Computed values

Q: What does GFN1-xTB (tight binding) give for wurtzite boron phosphide in No. 186 (3 GPa)?
A: The lowest q = 0 optical phonon frequency ν_opt (minus sign if imaginary) is 190.1 cm⁻¹.

Q: What does PBEsol give for HfZrN2 in P-6m2?
A: The lowest q = 0 optical phonon frequency ν_opt (minus sign if imaginary) is 156.9 cm⁻¹, the ab-plane electron-phonon resistivity at 300 K is 27.50 uOhm cm and the average distance an electron travels between collisions at 300 K is 9.647 nm.

Q: What does rSCAN give for ordered Sn0.5Ge0.5S0.5Se0.5 in No. 160?
A: The lowest q = 0 optical phonon frequency ν_opt (minus sign if imaginary) is 58.14 cm⁻¹.

Task: estimate the PBEsol result for Al2PSb in P-4m2 (at 2 GPa).
Answer: lowest q = 0 optical phonon frequency ν_opt (minus sign if imaginary) 83.47 cm⁻¹, lattice thermal conductivity at 300 K, averaged over x, y and z 30.60 W m⁻¹ K⁻¹, lattice contribution to the thermal conductivity normal to the c axis at 300 K 34.13 W m⁻¹ K⁻¹, κL,c(300 K) 23.54 W m⁻¹ K⁻¹ and orientation-averaged phonon thermal conductivity at 300 K for isotopically pure material 31.21 W m⁻¹ K⁻¹

Task: estimate the MACE-MPA-0 (machine-learned potential) result for beta-Sn in I41/amd (at 2 GPa).
Answer: lowest q = 0 optical phonon frequency ν_opt (minus sign if imaginary) 49.93 cm⁻¹

Task: estimate the PBEsol result for lead(II) telluride in No. 187.
Answer: lowest q = 0 optical phonon frequency ν_opt (minus sign if imaginary) -34.29 cm⁻¹

Q: What does PBEsol give for α-germanium monotelluride in No. 160 (ε_biax = +3% in the (11-20) plane)?
A: The lowest q = 0 optical phonon frequency ν_opt (minus sign if imaginary) is 78.86 cm⁻¹.

Q: What does PBEsol give for NaAs3 (sodium arsenide) in No. 166?
A: The lowest q = 0 optical phonon frequency ν_opt (minus sign if imaginary) is -86.55 cm⁻¹.

Q: What does PET-OMat-S (machine-learned potential) give for ordered Ga0.5Al0.5N in No. 123 (-1% [001] uniaxial strain)?
A: The lowest q = 0 optical phonon frequency ν_opt (minus sign if imaginary) is 216.8 cm⁻¹, the lattice thermal conductivity at 300 K, averaged over x, y and z is 19.55 W m⁻¹ K⁻¹, the lattice contribution to the thermal conductivity normal to the c axis at 300 K is 21.40 W m⁻¹ K⁻¹, the κL,c(300 K) is 15.83 W m⁻¹ K⁻¹ and the orientation-averaged phonon thermal conductivity at 300 K for isotopically pure material is 19.67 W m⁻¹ K⁻¹.

Task: estimate the r2SCAN result for hexagonal titanium diboride.
Answer: lowest q = 0 optical phonon frequency ν_opt (minus sign if imaginary) 519.4 cm⁻¹, ab-plane electron-phonon resistivity at 300 K 6.399 uOhm cm, phonon resistivity ρph parallel to c at T = 300 K 8.084 uOhm cm, total EPC strength λ 0.126 and average distance an electron travels between collisions at 300 K 37.43 nm
As measured, it has a resistivity of 6.7 μΩ cm (single crystal, 298 K, 16.5 and 90 deg orientation to growth axis) and a resistivity of 6.5 μΩ cm (single crystal, along c, 293 K).

Q: What does PBEsol give for antifluorite rubidium selenide (ε_biax = -0.75% in the (001) plane)?
A: The lowest q = 0 optical phonon frequency ν_opt (minus sign if imaginary) is 78.24 cm⁻¹.

Task: estimate the PBEsol result for alpha-quartz SiO2 in P3121 (-1% biaxial strain in the (0001) plane).
Answer: lowest q = 0 optical phonon frequency ν_opt (minus sign if imaginary) 125.1 cm⁻¹, lattice thermal conductivity at 300 K, averaged over x, y and z 5.927 W m⁻¹ K⁻¹, lattice contribution to the thermal conductivity normal to the c axis at 300 K 4.527 W m⁻¹ K⁻¹, κL,c(300 K) 8.728 W m⁻¹ K⁻¹ and orientation-averaged phonon thermal conductivity at 300 K for isotopically pure material 5.940 W m⁻¹ K⁻¹
Measurements on unstrained SiO2 (low quartz, P3121) find a thermal conductivity of 6.5 W/(m K) (single crystal, in the basal plane, 298 K). Measurements on unstrained SiO2 (quartz, P3121) find a thermal conductivity of 7.6 W/(m K) (293 K) and a thermal conductivity of 11.1 W/(m K) (single crystal, along c, 311 K, natural mineral).